Simulation summary

| Crystal | Symmetry | System | Method | Result |
|---|---|---|---|---|
| tetragonal Ba4Zr3SnO12 | P4/mmm, #123 | -1% biaxial strain in the (001) plane | MACE-MPA-0 (machine-learned potential) | strain energy per atom 2.979 meV atom⁻¹; average of the two in-plane principal stresses (tension taken as positive) -3.199 GPa |
| cubic Cu2O | Pn-3m, #224 | +2.25% shear strain between [001] and [110] | rigid-ion Morse (force field) | strain energy per atom 0.405 meV atom⁻¹; shear stress component 0.436 GPa |
| Rb2SrPbBr6 | P21/c | -3.6% uniaxial strain along [100] | PET-OMat-S (machine-learned potential) | strain energy per atom 3.786 meV atom⁻¹; σ (uniaxial, tension positive) -0.833 GPa |
| rhombohedral ordered Hf0.5Zr0.5C | R-3m, #166 | +2.4% biaxial strain in the (11-20) plane | PET-OMAD-S (machine-learned potential) | strain energy per atom 20.59 meV atom⁻¹; average of the two in-plane principal stresses (tension taken as positive) 11.19 GPa |